With r2SCAN+rVV10, we obtain for the neutral Vac(In) defect in In2P2Pt3 (space group R-3m) a change in net spin moment caused by a single vacancy of 0.00 Bohr magnetons.
With r2SCAN+U, we obtain for a neutral O vacancy in Na6BaTi8O20 (space group R-3) a change in net spin moment caused by a single vacancy of 0.00 Bohr magnetons.
Calculations on the neutral Vac(Fe) defect in Co2FePd3 (space group P4/mmm) with DFT-r2SCAN yield a change in net spin moment caused by a single vacancy of -3.79 Bohr magnetons.
Calculations on the neutral Vac(O) defect in AlLiO4Ti (space group P4122) with DFT-r2SCAN yield a change in net spin moment caused by a single vacancy of 0.00 Bohr magnetons.
With DFT-r2SCAN, we obtain for a neutral V vacancy in TiVC2 (space group R-3m) a change in net spin moment caused by a single vacancy of 0.00 Bohr magnetons.
With r2SCAN+rVV10, we obtain for the neutral Vac(S) defect in As2K3S22Sm5Sr16 (space group Immm) (remark: 4f moments left out) a change in net spin moment caused by a single vacancy of 1 Bohr magnetons.
With r2SCAN+U, we obtain for the neutral Va(V) defect in O8P2V3 (space group Cmc21) a change in net spin moment caused by a single vacancy of 2.82 Bohr magnetons.
With DFT-r2SCAN, we obtain for the neutral Vac(Ag) defect in AgAuHfTe4Tl2 (space group Pccm) a change in net spin moment caused by a single vacancy of 0.00 Bohr magnetons.
With DFT-r2SCAN, we obtain for the neutral Vac(O) defect in Al6MgO16Sc4 (space group Cm) a change in net spin moment caused by a single vacancy of 0.00 Bohr magnetons.
With DFT-r2SCAN, we obtain for a neutral O vacancy in BaMg2(AsO4)2 (space group R-3) a change in net spin moment caused by a single vacancy of 0.00 Bohr magnetons.
Calculations on the neutral Vac(O) defect in As6CaO24Th4 (space group I-4m2) with DFT-r2SCAN yield a change in net spin moment caused by a single vacancy of 0.00 Bohr magnetons.
With r2SCAN+rVV10, we obtain for a neutral Zr vacancy in Zr15Ag2Hg2Sb (space group R-3m) a change in net spin moment caused by a single vacancy of 0.00 Bohr magnetons.
Calculations on the neutral Vac(O) defect in Ir6K3O19Y (space group R3) with DFT-r2SCAN yield a change in net spin moment caused by a single vacancy of 0.01 Bohr magnetons.
Calculations on the neutral Vac(Al) defect in AlB2Co2 (space group Cmmm) with DFT-r2SCAN yield a change in net spin moment caused by a single vacancy of 0.13 Bohr magnetons.
Calculations on the neutral Vac(Al) defect in Al3N6Pm8 (space group P2/m) with DFT-r2SCAN (remark: 4f moments left out) yield a change in net spin moment caused by a single vacancy of 0.00 Bohr magnetons.
Calculations on the neutral Vac(Pt) defect in Cu3Au-type PbPt3 with DFT-r2SCAN yield a change in net spin moment caused by a single vacancy of 0.00 Bohr magnetons.